- diamond cubic Si, Al$_{Si}$–Pt$_{Si}$ center, charge 0, spin 1/2, about C1 symmetry, nucleus: Pt with 3 Si at 2.34 to 2.35 Å and 1 Al at 2.44 Å, part of the defect, 2.35 Å from the atom with the most spin: r²SCAN on HSE06 geometries (remark: transition-metal guests' couplings missed their lab check; much of the isotropic part may be the PAW potential's error; the orbital term is left out, and may be large; in a test radical the isotropic part was over 25% off the all-electron value) isotropic hfcc for ¹⁹⁵Pt -379 MHz